Ga on In's site in zinc-blende InP (F-43m) (neutral) was studied in HSE06 (partly with r2SCAN force constants) + T-matrix and Boltzmann transport (remark: the same calculation in r2SCAN missed its lab check), where its defect concentration nd that lowers κL by 10% at 300 K equals 1.4e+19 cm⁻³ and its defect concentration nd that lowers κL by 50% at 300 K equals 2.1e+20 cm⁻³.

An O atom (bonded to C, and to Mo of the surface) of intact adsorbed tricarbonyl(1,3-cyclohexadiene)ruthenium on Mo(110) with half a monolayer of O adsorbed at three-fold hollows in a (2×1) pattern (coverage = 0.89/nm2) was studied in RPBE ΔSCF on r2SCAN+rVV10 geometries (remark: not checked against measurements; at best metastable, as a reacted form is lower), where its core-level O 1s binding-energy shift (relative to O bonded to C in gaseous Ru(chd)(CO)3, after adding the adsorbate-free surface's work function) equals -2.83 eV.

Within HSE06 on r2SCAN+rVV10 geometries, (Zn, Zr)-codoped w-AlN with Zn on 25% and Zr on 25% of cation sites (no applied stress, one quasirandom Al24Zn12Zr12N48 supercell, lowest-energy route found for polarity inversion of 48 f.u., path unconstrained) (remark: not checked against measurements) is found to have a ferroelectric switching barrier of 54.2 meV per formula unit.

an interstitial H solute at the symmetric Σ5 (310) grain boundary with tilt axis [001] in CsCl-structure RuAl (areal solute density 3.55 atoms/nm²) was studied in DFT (r2SCAN), where its min. H-Ru interatomic distance, d_min equals 1.85 Å, its QTAIM (Bader) atomic charge of the H solute equals -0.26 e and its Δδn (normal expansion, relative to clean GB) equals 0.11 Å.

O adatom on free-standing monolayer WSi2N4 was studied in r2SCAN+rVV10 (remark: an unsure charge correction; such values missed their lab check), where its (2−/−) thermodynamic transition level above the valence band edge equals 1.44 eV, its (2−/−) thermodynamic transition level below the conduction band edge equals 0.80 eV and its charge-state transition energy E(-1/-2) on the absolute vacuum scale equals -3.78 eV.

wurtzite-structure AlN with 25% of its cation sites occupied by Sc ((0001) thin film under -3% biaxial strain, one quasirandom Al36Sc12N48 supercell, monodomain state) was studied in r2SCAN+rVV10, where its clamped-ion contribution to the piezoelectric constant e33 equals -0.69 C/m2, its ionic contribution to the piezoelectric coefficient e33 equals 2.07 C/m2 and its clamped-ion C33 equals 440 GPa.

The reaction Si-O + HF → Si-F + H-O of one molecule with one Si-O bond in amorphous SiOCN containing 11 atomic percent hydrogen (modeled as Si40O40N18C10H14) (at one 1.65 Å bond picked for a low transition state, with the attacked Si bonded to 1 O, 2 N and 1 C, and the leaving O to 2 Si at an angle of 121° to the bond) was studied in transition-state theory on r2SCAN+rVV10 (remark: not checked against measurements; the glass is a bond-switching model; may be several orders of magnitude too high; the highest of 2 saddles; no tunnelling or back reaction), where its base-10 logarithm of the unimolecular rate constant in s⁻¹ for reaction of the pre-reactive complex at 25 °C equals 1.0 and its log10 of the reaction rate per bond in s⁻¹ at 25 °C, in equilibrium with the gas at 1 bar equals 1.0.

gaseous SiF4(thf) (name: tetrafluoro(tetrahydrofuran)silicon) was studied in B2GP-PLYP-D3(BJ)//ωB97X-D3(BJ) (remark: not checked against measurements; the ion is at best metastable), where its anion vertical detachment energy (anion consists of loosely bound fragments) equals 2.62 eV.